Within DFT-r2SCAN, Y$_{2}$ZrCo$_{9}$ (R$\bar{3}$m) is found to have an average Bader charge of Y of 1.48 e, an average Bader charge of Zr of 1.61 e and an average Bader charge of Co of -0.51 e. NbVPd$_{4}$ (Pmmm) was studied in DFT-r2SCAN, where its average Bader charge of Nb equals 1.25 e, its average Bader charge of V equals 1.13 e and its average Bader charge of Pd equals -0.60 e. Mg$_{5}$Sn$_{3}$ (Cmmm) was studied in DFT-r2SCAN, where its average Bader charge of Mg equals 1.48 e and its average Bader charge of Sn equals -2.46 e. Within r²SCAN+rVV10, KBaI2Br (Cmcm) is found to have an average Bader charge of K of 0.85 e, an average Bader charge of Ba of 1.52 e, an average Bader charge of I of -0.78 e and an average Bader charge of Br of -0.81 e.